DFT results

r2SCAN ΔSCF on r2SCAN+rVV10 geometries predicts that a C atom (in C5H7O2; bonded to O and 2 C; one of 2 alike) of reacted acetylacetone (enol) (split into C5H7O2 (on Zn) and H (on O)) on hydroxylated w-ZnO(0001) with a bridging OH coverage of 5.6 nm⁻² (θ = 0.92 nm⁻²) (remark: not checked against measurements; the slab has an unscreened polarization field; other products may be lower) has an initial-state part of the C 1s shift (relative to C bonded to O and 2 C in gaseous Hacac, 1.25, 1.43 and 1.50 Å from its heavy neighbours) of -0.75 eV.